Relaxed structures from a DFT study of Mg at the coincidence interface of Mo(110) with Si-terminated 3C-SiC(111)

They can include metastable forms and reference structures, such as a clean host or a free molecule. Learned potentials proposed many of the starting structures, and made any amorphous part.

A periodic cell (C40MgMo69Si40), relaxed in r2SCAN with the first 32 atoms held:
150
Lattice="-2.7286 7.7175 0 -10.9142 0 0 0.1092 -0.5503 23.1472" pbc="T T T"
Si -10.949 0.038 20.033
Si -5.492 0.038 20.033
Si -10.917 6.227 20.016
Si -5.46 6.227 20.016
Si -8.182 1.572 20.094
Si -2.725 1.572 20.094
Si -10.912 3.148 20.081
Si -5.455 3.148 20.081
Si -8.202 4.701 20.083
Si -2.745 4.701 20.083
C -7.278 0.025 20.551
C -1.821 0.025 20.551
C -10.006 4.699 20.576
C -4.549 4.699 20.576
C -12.711 6.24 20.667
C -7.254 6.24 20.667
C -10.028 1.592 20.796
C -4.571 1.592 20.796
C -7.26 3.145 20.77
C -1.803 3.145 20.77
Mo -10.318 -0.107 22.623
Mo -4.861 -0.107 22.623
Mo -8.581 2.448 22.64
Mo -3.124 2.448 22.64
Mo -12.339 5.031 22.587
Mo -6.882 5.031 22.587
Mo -7.63 -0.115 22.688
Mo -2.173 -0.115 22.688
Mo -11.343 2.441 22.689
Mo -5.886 2.441 22.689
Mo -9.587 5.02 22.696
Mo -4.13 5.02 22.696
Mo -9.602 1.706 1.72
Mo -6.864 1.722 1.68
Mo -4.139 1.707 1.716
Mo -1.406 1.723 1.684
Mo -10.541 4.271 1.672
Mo -7.811 4.292 1.709
Mo -5.086 4.269 1.673
Mo -2.352 4.295 1.717
Mo -11.453 6.841 1.711
Mo -5.991 6.843 1.715
Mo -8.689 6.86 1.721
Mo -3.237 6.859 1.722
Mo -10.526 0.419 3.928
Mo -7.791 0.412 3.931
Mo -5.066 0.419 3.924
Mo -11.435 2.992 3.923
Mo -8.695 2.993 3.916
Mo -5.961 2.994 3.922
Mo -3.241 2.991 3.92
Mo -12.331 5.551 3.926
Mo -9.61 5.568 3.942
Mo -6.865 5.556 3.917
Mo -4.148 5.577 3.945
Mo -2.335 0.416 3.952
Mo -9.642 1.721 6.131
Mo -6.883 1.701 6.128
Mo -5.042 4.266 6.146
Mo -8.655 6.818 6.123
Mo -5.967 6.848 6.138
Mo -11.428 6.858 6.133
Mo -4.17 1.711 6.155
Mo -1.415 1.708 6.152
Mo -10.494 4.268 6.155
Mo -7.774 4.254 6.15
Mo -2.322 4.268 6.159
Mo -3.229 6.846 6.158
Mo -7.828 0.458 8.148
Mo -10.557 0.389 8.443
Mo -5.092 0.376 8.374
Mo -2.415 0.449 8.364
Mo -5.918 2.946 8.443
Mo -11.385 2.968 8.435
Mo -8.693 2.965 8.424
Mo -3.239 2.999 8.418
Mo -12.229 5.497 8.423
Mo -6.802 5.456 8.407
Mo -9.508 5.567 8.393
Mo -4.079 5.61 8.407
Mg -7.29 -0.05 10.615
Mo -1.626 -0.038 10.63
Mo -10.02 1.671 10.636
Mo -4.52 1.652 10.637
Mo -1.915 3.177 10.642
Mo -7.361 3.297 10.642
Mo -10.204 4.626 10.63
Mo -4.731 4.646 10.614
Mo -12.991 6.212 10.653
Mo -7.41 6.322 10.65
Si -8.271 1.629 12.532
Si -2.789 1.593 12.529
Si -11.018 3.144 12.541
Si -5.556 3.141 12.521
Si -8.293 4.731 12.521
Si -11.025 6.209 12.547
Si -5.533 6.243 12.516
Si -10.962 0.065 12.568
Si -5.518 0.076 12.556
Si -2.84 4.682 12.551
C -7.356 0.068 13.135
C -4.612 1.615 13.146
C -7.36 3.17 13.144
C -1.876 0.061 13.16
C -10.075 1.616 13.157
C -1.9 3.143 13.161
C -10.089 4.685 13.159
C -4.639 4.683 13.153
C -12.815 6.223 13.185
C -7.342 6.252 13.163
Si -7.333 0.059 15.036
Si -1.871 0.056 15.05
Si -4.6 1.608 15.041
Si -7.334 3.149 15.036
Si -10.058 4.684 15.047
Si -4.608 4.687 15.044
Si -7.323 6.232 15.046
Si -10.059 1.604 15.05
Si -1.878 3.141 15.05
Si -12.786 6.225 15.062
C -9.139 0.063 15.645
C -3.68 0.066 15.641
C -6.415 1.603 15.643
C -11.867 4.677 15.649
C -6.413 4.682 15.644
C -9.135 6.23 15.642
C -0.957 1.599 15.655
C -9.141 3.145 15.655
C -3.687 3.147 15.655
C -3.682 6.226 15.653
Si -9.12 0.056 17.542
Si -3.664 0.057 17.541
Si -11.852 4.678 17.547
Si -6.397 4.68 17.544
Si -9.125 6.223 17.547
Si -6.403 1.6 17.553
Si -0.945 1.598 17.56
Si -9.128 3.145 17.563
Si -3.673 3.146 17.563
Si -3.67 6.221 17.554
C -10.922 0.056 18.146
C -5.465 0.058 18.143
C -10.941 6.224 18.115
C -5.487 6.224 18.116
C -8.219 1.609 18.176
C -2.763 1.61 18.177
C -10.942 3.128 18.174
C -5.487 3.129 18.172
C -8.193 4.68 18.164
C -2.735 4.678 18.166

A periodic cell (C40MgMo69Si40), relaxed in r2SCAN with the first 32 atoms held:
150
Lattice="-2.7286 7.7175 0 -10.9142 0 0 0.1092 -0.5503 23.1472" pbc="T T T"
Si -10.949 0.038 20.033
Si -5.492 0.038 20.033
Si -10.917 6.227 20.016
Si -5.46 6.227 20.016
Si -8.182 1.572 20.094
Si -2.725 1.572 20.094
Si -10.912 3.148 20.081
Si -5.455 3.148 20.081
Si -8.202 4.701 20.083
Si -2.745 4.701 20.083
C -7.278 0.025 20.551
C -1.821 0.025 20.551
C -10.006 4.699 20.576
C -4.549 4.699 20.576
C -12.711 6.24 20.667
C -7.254 6.24 20.667
C -10.028 1.592 20.796
C -4.571 1.592 20.796
C -7.26 3.145 20.77
C -1.803 3.145 20.77
Mo -10.318 -0.107 22.623
Mo -4.861 -0.107 22.623
Mo -8.581 2.448 22.64
Mo -3.124 2.448 22.64
Mo -12.339 5.031 22.587
Mo -6.882 5.031 22.587
Mo -7.63 -0.115 22.688
Mo -2.173 -0.115 22.688
Mo -11.343 2.441 22.689
Mo -5.886 2.441 22.689
Mo -9.587 5.02 22.696
Mo -4.13 5.02 22.696
Mo -9.61 1.711 1.717
Mo -6.872 1.727 1.681
Mo -4.15 1.712 1.718
Mo -1.416 1.728 1.682
Mo -10.552 4.278 1.671
Mo -7.816 4.298 1.709
Mo -5.093 4.278 1.671
Mo -2.359 4.296 1.711
Mo -11.459 6.847 1.711
Mo -6.002 6.849 1.71
Mo -8.699 6.866 1.725
Mo -3.242 6.866 1.729
Mo -10.542 0.431 3.922
Mo -7.815 0.432 3.948
Mo -5.079 0.431 3.918
Mo -2.347 0.427 3.946
Mo -11.446 3.001 3.929
Mo -8.714 3.007 3.91
Mo -5.985 3.003 3.923
Mo -3.253 3.01 3.918
Mo -12.345 5.575 3.928
Mo -9.626 5.589 3.933
Mo -6.879 5.57 3.932
Mo -4.163 5.59 3.938
Mo -6.89 1.725 6.123
Mo -4.173 1.722 6.14
Mo -1.442 1.728 6.147
Mo -10.522 4.295 6.128
Mo -7.815 4.293 6.129
Mo -11.449 6.875 6.143
Mo -8.711 6.865 6.141
Mo -5.997 6.872 6.143
Mo -9.642 1.74 6.158
Mo -5.054 4.277 6.151
Mo -2.346 4.286 6.157
Mo -3.255 6.865 6.162
Mo -8.757 3.007 8.31
Mo -5.937 3.017 8.305
Mo -10.613 0.4 8.449
Mo -5.169 0.438 8.416
Mo -7.897 0.493 8.363
Mo -2.452 0.494 8.397
Mo -11.405 3.004 8.409
Mo -3.278 3.023 8.41
Mo -12.275 5.51 8.391
Mo -6.821 5.518 8.36
Mo -9.542 5.62 8.396
Mo -4.099 5.655 8.432
Mo -7.175 -0.168 10.635
Mo -9.96 1.594 10.627
Mo -4.454 1.599 10.622
Mo -1.861 3.121 10.62
Mg -7.344 3.163 10.601
Mo -10.219 4.618 10.607
Mo -4.677 4.595 10.627
Mo -7.42 6.347 10.616
Mo -1.65 -0.029 10.658
Mo -12.938 6.207 10.652
Si -5.507 0.058 12.543
Si -8.24 1.558 12.535
Si -2.759 1.567 12.541
Si -10.968 3.108 12.527
Si -5.507 3.121 12.542
Si -8.266 4.707 12.524
Si -2.798 4.655 12.532
Si -10.988 6.202 12.54
Si -5.513 6.202 12.508
Si -10.948 0.03 12.569
C -4.583 1.585 13.147
C -7.332 3.128 13.132
C -10.063 4.66 13.149
C -7.323 0.029 13.161
C -1.858 0.025 13.162
C -10.046 1.572 13.156
C -1.857 3.115 13.153
C -4.595 4.661 13.154
C -12.779 6.196 13.175
C -7.32 6.227 13.16
Si -7.311 0.034 15.048
Si -1.854 0.034 15.048
Si -10.041 1.583 15.049
Si -4.582 1.584 15.044
Si -7.318 3.127 15.033
Si -1.856 3.122 15.045
Si -10.042 4.665 15.043
Si -4.584 4.67 15.043
Si -7.304 6.215 15.045
Si -12.764 6.205 15.056
C -9.121 0.043 15.645
C -3.662 0.047 15.644
C -6.398 1.582 15.647
C -11.85 4.659 15.647
C -6.394 4.664 15.64
C -9.116 6.208 15.645
C -0.941 1.58 15.654
C -9.127 3.127 15.653
C -3.668 3.128 15.651
C -3.661 6.209 15.651
Si -9.11 0.045 17.543
Si -3.654 0.046 17.542
Si -11.842 4.667 17.546
Si -6.386 4.669 17.541
Si -9.114 6.209 17.549
Si -6.393 1.589 17.554
Si -0.936 1.587 17.559
Si -9.119 3.134 17.561
Si -3.662 3.134 17.561
Si -3.658 6.21 17.552
C -10.913 0.047 18.146
C -5.457 0.047 18.144
C -10.933 6.213 18.116
C -5.477 6.214 18.116
C -8.211 1.6 18.176
C -2.755 1.6 18.177
C -10.934 3.118 18.174
C -5.478 3.12 18.171
C -8.183 4.669 18.165
C -2.727 4.669 18.165

A periodic cell (C40MgMo69Si40), relaxed in r2SCAN with the first 32 atoms held:
150
Lattice="-2.7286 7.7175 0 -10.9142 0 0 0.1092 -0.5503 23.1472" pbc="T T T"
Si -10.949 0.038 20.033
Si -5.492 0.038 20.033
Si -10.917 6.227 20.016
Si -5.46 6.227 20.016
Si -8.182 1.572 20.094
Si -2.725 1.572 20.094
Si -10.912 3.148 20.081
Si -5.455 3.148 20.081
Si -8.202 4.701 20.083
Si -2.745 4.701 20.083
C -7.278 0.025 20.551
C -1.821 0.025 20.551
C -10.006 4.699 20.576
C -4.549 4.699 20.576
C -12.711 6.24 20.667
C -7.254 6.24 20.667
C -10.028 1.592 20.796
C -4.571 1.592 20.796
C -7.26 3.145 20.77
C -1.803 3.145 20.77
Mo -10.318 -0.107 22.623
Mo -4.861 -0.107 22.623
Mo -8.581 2.448 22.64
Mo -3.124 2.448 22.64
Mo -12.339 5.031 22.587
Mo -6.882 5.031 22.587
Mo -7.63 -0.115 22.688
Mo -2.173 -0.115 22.688
Mo -11.343 2.441 22.689
Mo -5.886 2.441 22.689
Mo -9.587 5.02 22.696
Mo -4.13 5.02 22.696
Mo -9.611 1.72 1.722
Mo -6.874 1.733 1.68
Mo -4.154 1.717 1.719
Mo -1.417 1.732 1.685
Mo -10.558 4.284 1.67
Mo -7.821 4.303 1.709
Mo -5.097 4.284 1.672
Mo -2.362 4.302 1.71
Mo -11.464 6.854 1.715
Mo -8.703 6.872 1.723
Mo -6.004 6.856 1.713
Mo -3.243 6.875 1.724
Mo -10.552 0.44 3.926
Mo -7.818 0.439 3.939
Mo -5.09 0.446 3.926
Mo -2.358 0.441 3.95
Mo -11.452 3.015 3.93
Mo -8.728 3.013 3.907
Mo -5.997 3.012 3.927
Mo -3.258 3.015 3.911
Mo -12.35 5.582 3.933
Mo -9.63 5.595 3.943
Mo -6.894 5.583 3.917
Mo -4.172 5.596 3.94
Mo -9.647 1.744 6.147
Mo -6.918 1.747 6.139
Mo -1.455 1.739 6.148
Mo -10.517 4.298 6.147
Mo -5.052 4.293 6.121
Mo -11.468 6.887 6.138
Mo -8.746 6.893 6.134
Mo -6.003 6.882 6.133
Mo -4.195 1.738 6.157
Mo -7.806 4.304 6.15
Mo -2.363 4.296 6.156
Mo -3.268 6.876 6.156
Mo -6.857 5.501 8.206
Mo -10.619 0.428 8.422
Mo -7.914 0.51 8.38
Mo -5.181 0.458 8.393
Mo -2.473 0.504 8.409
Mo -11.415 3.007 8.412
Mo -8.746 3.031 8.436
Mo -5.964 3.024 8.405
Mo -3.279 3.041 8.408
Mo -12.308 5.523 8.376
Mo -9.587 5.65 8.387
Mo -4.134 5.65 8.417
Mo -7.143 -0.063 10.64
Mo -9.928 1.593 10.627
Mo -4.509 1.636 10.635
Mo -1.863 3.13 10.628
Mo -10.197 4.591 10.609
Mo -4.666 4.568 10.62
Mo -12.922 6.264 10.637
Mg -7.263 6.322 10.613
Mo -1.627 -0.048 10.66
Mo -7.347 3.147 10.652
Si -8.208 1.561 12.534
Si -2.763 1.559 12.518
Si -10.965 3.103 12.529
Si -5.52 3.124 12.534
Si -8.248 4.656 12.519
Si -2.781 4.659 12.522
Si -10.953 6.204 12.517
Si -10.928 0.036 12.58
Si -5.496 0.048 12.568
Si -5.465 6.198 12.555
C -4.579 1.586 13.147
C -1.852 3.108 13.147
C -10.048 4.652 13.146
C -7.299 6.205 13.147
C -7.307 0.027 13.166
C -1.836 0.034 13.169
C -10.024 1.577 13.152
C -7.315 3.113 13.156
C -4.576 4.65 13.162
C -12.756 6.198 13.166
Si -10.027 1.583 15.048
Si -4.574 1.585 15.043
Si -7.307 3.12 15.044
Si -1.848 3.119 15.04
Si -10.035 4.664 15.039
Si -4.572 4.662 15.05
Si -7.297 6.206 15.041
Si -7.304 0.032 15.052
Si -1.843 0.038 15.054
Si -12.753 6.203 15.051
C -9.113 0.041 15.645
C -3.655 0.044 15.64
C -11.842 4.656 15.644
C -6.384 4.658 15.644
C -9.109 6.205 15.645
C -3.652 6.207 15.648
C -6.389 1.578 15.651
C -0.929 1.581 15.653
C -9.117 3.127 15.653
C -3.658 3.124 15.655
Si -9.106 0.044 17.543
Si -3.649 0.044 17.54
Si -11.837 4.666 17.545
Si -6.38 4.667 17.544
Si -9.109 6.208 17.549
Si -6.387 1.587 17.558
Si -0.93 1.588 17.559
Si -9.114 3.134 17.562
Si -3.656 3.132 17.563
Si -3.652 6.209 17.552
C -10.909 0.046 18.145
C -5.452 0.046 18.144
C -10.929 6.212 18.115
C -5.472 6.213 18.115
C -8.207 1.599 18.175
C -2.749 1.598 18.176
C -10.93 3.118 18.173
C -5.473 3.118 18.172
C -8.179 4.668 18.165
C -2.722 4.668 18.165

A periodic cell (C40MgMo69Si40), relaxed in r2SCAN with the first 32 atoms held:
150
Lattice="-2.7286 7.7175 0 -10.9142 0 0 0.1092 -0.5503 23.1472" pbc="T T T"
Si -10.949 0.038 20.033
Si -5.492 0.038 20.033
Si -10.917 6.227 20.016
Si -5.46 6.227 20.016
Si -8.182 1.572 20.094
Si -2.725 1.572 20.094
Si -10.912 3.148 20.081
Si -5.455 3.148 20.081
Si -8.202 4.701 20.083
Si -2.745 4.701 20.083
C -7.278 0.025 20.551
C -1.821 0.025 20.551
C -10.006 4.699 20.576
C -4.549 4.699 20.576
C -12.711 6.24 20.667
C -7.254 6.24 20.667
C -10.028 1.592 20.796
C -4.571 1.592 20.796
C -7.26 3.145 20.77
C -1.803 3.145 20.77
Mo -10.318 -0.107 22.623
Mo -4.861 -0.107 22.623
Mo -8.581 2.448 22.64
Mo -3.124 2.448 22.64
Mo -12.339 5.031 22.587
Mo -6.882 5.031 22.587
Mo -7.63 -0.115 22.688
Mo -2.173 -0.115 22.688
Mo -11.343 2.441 22.689
Mo -5.886 2.441 22.689
Mo -9.587 5.02 22.696
Mo -4.13 5.02 22.696
Mo -9.602 1.716 1.721
Mo -6.866 1.731 1.681
Mo -4.145 1.718 1.717
Mo -1.408 1.734 1.681
Mo -10.543 4.284 1.672
Mo -7.81 4.301 1.707
Mo -5.089 4.282 1.671
Mo -2.352 4.302 1.709
Mo -11.453 6.852 1.711
Mo -8.692 6.872 1.72
Mo -5.995 6.852 1.715
Mo -3.236 6.87 1.723
Mo -10.525 0.439 3.923
Mo -7.789 0.431 3.95
Mo -5.072 0.442 3.924
Mo -2.335 0.433 3.94
Mo -11.437 3.009 3.928
Mo -8.703 3.014 3.91
Mo -5.977 3.013 3.924
Mo -3.245 3.013 3.917
Mo -12.329 5.58 3.926
Mo -9.615 5.587 3.931
Mo -6.879 5.582 3.929
Mo -4.145 5.591 3.936
Mo -9.627 1.74 6.149
Mo -6.897 1.749 6.13
Mo -4.162 1.74 6.136
Mo -1.415 1.738 6.13
Mo -10.49 4.301 6.142
Mo -5.048 4.297 6.137
Mo -11.428 6.882 6.143
Mo -5.956 6.871 6.121
Mo -7.788 4.298 6.152
Mo -2.326 4.294 6.155
Mo -8.685 6.882 6.159
Mo -3.233 6.869 6.15
Mo -5.125 0.384 8.297
Mo -2.379 0.502 8.339
Mo -10.566 0.426 8.425
Mo -7.855 0.511 8.367
Mo -11.381 3.015 8.417
Mo -8.715 3.018 8.406
Mo -5.932 3.029 8.375
Mo -3.227 3.056 8.368
Mo -12.245 5.54 8.389
Mo -6.812 5.521 8.387
Mo -9.557 5.618 8.411
Mo -4.07 5.648 8.414
Mo -7.146 -0.174 10.648
Mo -1.708 -0.099 10.619
Mo -9.933 1.609 10.63
Mg -4.475 1.652 10.55
Mo -1.868 3.119 10.64
Mo -7.36 3.183 10.623
Mo -10.209 4.563 10.604
Mo -4.752 4.623 10.625
Mo -12.997 6.251 10.641
Mo -7.507 6.283 10.647
Si -8.223 1.566 12.514
Si -10.992 3.102 12.53
Si -5.544 3.128 12.548
Si -8.28 4.673 12.531
Si -2.834 4.655 12.509
Si -11.001 6.195 12.53
Si -5.543 6.227 12.517
Si -10.972 0.043 12.56
Si -5.518 0.047 12.593
Si -2.768 1.572 12.555
C -10.049 1.575 13.143
C -10.08 4.651 13.146
C -4.63 4.672 13.149
C -7.34 0.024 13.164
C -1.871 0.034 13.176
C -4.6 1.589 13.165
C -7.345 3.123 13.155
C -1.879 3.125 13.153
C -12.801 6.197 13.153
C -7.341 6.208 13.17
Si -10.048 1.583 15.04
Si -7.33 3.123 15.045
Si -1.869 3.127 15.045
Si -10.056 4.664 15.042
Si -4.597 4.671 15.04
Si -12.779 6.205 15.044
Si -7.326 0.034 15.051
Si -1.865 0.035 15.057
Si -4.593 1.587 15.057
Si -7.317 6.207 15.054
C -9.135 0.042 15.641
C -0.949 1.584 15.65
C -11.862 4.662 15.644
C -6.404 4.659 15.645
C -9.13 6.207 15.646
C -3.674 0.043 15.651
C -6.413 1.581 15.656
C -9.139 3.126 15.653
C -3.678 3.133 15.657
C -3.67 6.208 15.65
Si -9.119 0.044 17.541
Si -3.66 0.044 17.545
Si -11.849 4.669 17.545
Si -6.392 4.667 17.545
Si -6.401 1.587 17.559
Si -0.942 1.589 17.557
Si -9.127 3.133 17.562
Si -3.668 3.136 17.563
Si -9.122 6.209 17.551
Si -3.663 6.209 17.552
C -10.92 0.047 18.145
C -5.463 0.046 18.145
C -10.939 6.214 18.116
C -5.481 6.213 18.117
C -8.219 1.599 18.177
C -2.76 1.6 18.176
C -10.94 3.12 18.173
C -5.483 3.118 18.173
C -8.189 4.668 18.165
C -2.731 4.67 18.167

A periodic cell (C40MgMo69Si40), relaxed in r2SCAN with the first 32 atoms held:
150
Lattice="-2.7286 7.7175 0 -10.9142 0 0 0.1092 -0.5503 23.1472" pbc="T T T"
Si -10.949 0.038 20.033
Si -5.492 0.038 20.033
Si -10.917 6.227 20.016
Si -5.46 6.227 20.016
Si -8.182 1.572 20.094
Si -2.725 1.572 20.094
Si -10.912 3.148 20.081
Si -5.455 3.148 20.081
Si -8.202 4.701 20.083
Si -2.745 4.701 20.083
C -7.278 0.025 20.551
C -1.821 0.025 20.551
C -10.006 4.699 20.576
C -4.549 4.699 20.576
C -12.711 6.24 20.667
C -7.254 6.24 20.667
C -10.028 1.592 20.796
C -4.571 1.592 20.796
C -7.26 3.145 20.77
C -1.803 3.145 20.77
Mo -10.318 -0.107 22.623
Mo -4.861 -0.107 22.623
Mo -8.581 2.448 22.64
Mo -3.124 2.448 22.64
Mo -12.339 5.031 22.587
Mo -6.882 5.031 22.587
Mo -7.63 -0.115 22.688
Mo -2.173 -0.115 22.688
Mo -11.343 2.441 22.689
Mo -5.886 2.441 22.689
Mo -9.587 5.02 22.696
Mo -4.13 5.02 22.696
Mo -9.614 1.705 1.721
Mo -6.877 1.722 1.682
Mo -4.155 1.705 1.72
Mo -1.421 1.724 1.68
Mo -10.556 4.273 1.674
Mo -7.822 4.289 1.71
Mo -5.098 4.272 1.672
Mo -2.364 4.29 1.71
Mo -11.464 6.84 1.708
Mo -6.008 6.843 1.713
Mo -8.704 6.86 1.723
Mo -3.247 6.86 1.722
Mo -10.546 0.426 3.914
Mo -7.816 0.415 3.943
Mo -5.098 0.424 3.923
Mo -11.449 2.992 3.922
Mo -8.718 2.995 3.915
Mo -5.996 2.992 3.933
Mo -3.263 2.993 3.915
Mo -12.359 5.565 3.935
Mo -9.633 5.577 3.938
Mo -6.896 5.562 3.925
Mo -4.175 5.572 3.938
Mo -2.352 0.413 3.95
Mo -9.656 1.706 6.145
Mo -6.917 1.71 6.147
Mo -4.191 1.707 6.147
Mo -1.458 1.708 6.142
Mo -10.528 4.266 6.144
Mo -7.825 4.27 6.147
Mo -5.072 4.265 6.139
Mo -2.348 4.255 6.136
Mo -8.726 6.847 6.149
Mo -11.469 6.855 6.14
Mo -6.026 6.863 6.124
Mo -3.277 6.832 6.165
Mo -4.11 5.661 8.284
Mo -10.608 0.419 8.414
Mo -7.939 0.439 8.391
Mo -5.17 0.384 8.424
Mo -2.448 0.462 8.39
Mo -5.992 2.94 8.372
Mo -11.412 2.977 8.397
Mo -8.752 2.988 8.413
Mo -3.289 2.98 8.397
Mo -12.318 5.472 8.386
Mo -6.873 5.477 8.351
Mo -9.597 5.604 8.403
Mg -4.74 4.561 10.544
Mo -7.098 -0.067 10.645
Mo -4.501 1.605 10.633
Mo -9.937 1.655 10.624
Mo -7.367 3.151 10.631
Mo -1.889 3.179 10.619
Mo -10.207 4.613 10.611
Mo -12.856 6.332 10.638
Mo -7.443 6.301 10.62
Mo -1.64 -0.066 10.658
Si -8.21 1.58 12.525
Si -2.759 1.598 12.519
Si -10.969 3.133 12.536
Si -8.239 4.684 12.505
Si -2.78 4.696 12.53
Si -10.957 6.225 12.529
Si -5.499 6.236 12.535
Si -10.937 0.06 12.576
Si -5.479 0.052 12.564
Si -5.513 3.117 12.553
C -10.029 1.599 13.148
C -7.316 3.131 13.148
C -10.042 4.675 13.144
C -7.3 0.048 13.161
C -1.848 0.063 13.163
C -4.571 1.591 13.151
C -1.852 3.143 13.152
C -4.59 4.677 13.155
C -12.756 6.23 13.173
C -7.307 6.22 13.163
Si -7.302 0.048 15.048
Si -1.845 0.05 15.05
Si -10.029 1.598 15.046
Si -4.571 1.593 15.047
Si -7.31 3.135 15.041
Si -1.85 3.134 15.043
Si -10.033 4.679 15.038
Si -4.577 4.679 15.045
Si -7.299 6.217 15.049
Si -12.754 6.221 15.054
C -9.111 0.058 15.644
C -3.655 0.053 15.643
C -6.389 1.593 15.649
C -11.842 4.671 15.643
C -6.388 4.669 15.646
C -9.111 6.219 15.646
C -0.931 1.594 15.652
C -9.118 3.14 15.652
C -3.66 3.136 15.655
C -3.652 6.222 15.651
Si -9.106 0.053 17.543
Si -3.649 0.05 17.542
Si -11.838 4.674 17.544
Si -6.382 4.673 17.545
Si -9.111 6.216 17.55
Si -6.388 1.595 17.557
Si -0.93 1.595 17.558
Si -9.115 3.141 17.562
Si -3.657 3.139 17.562
Si -3.653 6.217 17.552
C -10.909 0.053 18.146
C -5.453 0.052 18.144
C -10.93 6.22 18.115
C -5.473 6.219 18.116
C -8.207 1.606 18.176
C -2.75 1.604 18.176
C -10.93 3.125 18.173
C -5.473 3.124 18.173
C -8.18 4.675 18.165
C -2.722 4.674 18.165

A periodic cell (C40MgMo69Si40), relaxed in r2SCAN with the first 32 atoms held:
150
Lattice="-2.7286 7.7175 0 -10.9142 0 0 0.1092 -0.5503 23.1472" pbc="T T T"
Si -10.949 0.038 20.033
Si -5.492 0.038 20.033
Si -10.917 6.227 20.016
Si -5.46 6.227 20.016
Si -8.182 1.572 20.094
Si -2.725 1.572 20.094
Si -10.912 3.148 20.081
Si -5.455 3.148 20.081
Si -8.202 4.701 20.083
Si -2.745 4.701 20.083
C -7.278 0.025 20.551
C -1.821 0.025 20.551
C -10.006 4.699 20.576
C -4.549 4.699 20.576
C -12.711 6.24 20.667
C -7.254 6.24 20.667
C -10.028 1.592 20.796
C -4.571 1.592 20.796
C -7.26 3.145 20.77
C -1.803 3.145 20.77
Mo -10.318 -0.107 22.623
Mo -4.861 -0.107 22.623
Mo -8.581 2.448 22.64
Mo -3.124 2.448 22.64
Mo -12.339 5.031 22.587
Mo -6.882 5.031 22.587
Mo -7.63 -0.115 22.688
Mo -2.173 -0.115 22.688
Mo -11.343 2.441 22.689
Mo -5.886 2.441 22.689
Mo -9.587 5.02 22.696
Mo -4.13 5.02 22.696
Mo -9.608 1.71 1.723
Mo -6.868 1.727 1.683
Mo -4.149 1.711 1.723
Mo -1.414 1.725 1.685
Mo -10.55 4.277 1.673
Mo -7.814 4.293 1.713
Mo -5.094 4.279 1.675
Mo -2.355 4.293 1.713
Mo -11.456 6.845 1.715
Mo -5.999 6.847 1.718
Mo -8.696 6.863 1.729
Mo -3.239 6.862 1.727
Mo -10.529 0.424 3.925
Mo -7.802 0.421 3.948
Mo -5.085 0.431 3.927
Mo -2.346 0.42 3.943
Mo -11.44 2.995 3.929
Mo -8.708 3.003 3.915
Mo -5.978 2.994 3.942
Mo -3.257 3 3.917
Mo -12.342 5.565 3.937
Mo -9.616 5.579 3.943
Mo -6.884 5.568 3.932
Mo -4.155 5.575 3.94
Mo -9.633 1.718 6.145
Mo -6.899 1.725 6.139
Mo -1.423 1.737 6.117
Mo -5.055 4.27 6.139
Mo -5.999 6.845 6.114
Mo -11.429 6.858 6.137
Mo -4.149 1.702 6.186
Mo -10.504 4.278 6.15
Mo -7.805 4.275 6.16
Mo -2.333 4.274 6.156
Mo -8.71 6.855 6.159
Mo -3.258 6.859 6.167
Mo -10.552 0.383 8.396
Mo -5.199 0.414 8.446
Mo -7.897 0.474 8.372
Mg -2.458 0.485 8.359
Mo -11.417 2.95 8.422
Mo -8.718 3.01 8.416
Mo -5.966 2.993 8.41
Mo -3.286 3.065 8.437
Mo -12.272 5.48 8.382
Mo -6.798 5.511 8.394
Mo -9.564 5.613 8.413
Mo -4.087 5.598 8.39
Mo -7.138 -0.067 10.649
Mo -9.936 1.635 10.611
Mo -4.565 1.681 10.616
Mo -7.357 3.203 10.633
Mo -1.899 3.226 10.632
Mo -10.198 4.614 10.613
Mo -4.742 4.631 10.621
Mo -12.926 6.286 10.638
Mo -7.498 6.267 10.638
Mo -1.556 -0.168 10.703
Si -8.229 1.595 12.526
Si -2.777 1.588 12.491
Si -10.991 3.131 12.524
Si -5.536 3.136 12.532
Si -8.274 4.69 12.529
Si -2.811 4.694 12.527
Si -10.98 6.224 12.527
Si -5.536 6.224 12.518
Si -10.946 0.063 12.586
Si -5.505 0.063 12.561
C -1.873 0.055 13.141
C -10.045 1.604 13.148
C -4.594 1.601 13.139
C -1.879 3.137 13.14
C -10.071 4.673 13.149
C -4.613 4.678 13.146
C -7.326 0.054 13.159
C -7.334 3.144 13.15
C -12.78 6.225 13.174
C -7.334 6.226 13.164
Si -1.86 0.049 15.033
Si -7.316 0.05 15.047
Si -10.041 1.6 15.046
Si -4.584 1.599 15.036
Si -7.32 3.138 15.042
Si -1.865 3.135 15.033
Si -10.048 4.678 15.041
Si -4.59 4.68 15.039
Si -7.312 6.221 15.046
Si -12.766 6.22 15.055
C -9.124 0.058 15.644
C -3.667 0.057 15.635
C -6.4 1.594 15.646
C -0.945 1.592 15.642
C -3.673 3.14 15.648
C -11.856 4.669 15.643
C -6.398 4.673 15.642
C -9.124 6.221 15.645
C -3.666 6.223 15.642
C -9.129 3.14 15.653
Si -9.113 0.053 17.543
Si -3.655 0.053 17.538
Si -11.846 4.673 17.543
Si -6.388 4.675 17.543
Si -9.118 6.217 17.549
Si -3.661 6.218 17.548
Si -6.394 1.595 17.555
Si -0.939 1.594 17.553
Si -9.121 3.141 17.562
Si -3.664 3.141 17.559
C -10.916 0.053 18.143
C -5.458 0.053 18.142
C -10.936 6.219 18.114
C -5.479 6.221 18.114
C -8.212 1.606 18.175
C -2.756 1.606 18.173
C -10.937 3.124 18.171
C -5.479 3.125 18.171
C -8.186 4.675 18.164
C -2.729 4.675 18.162
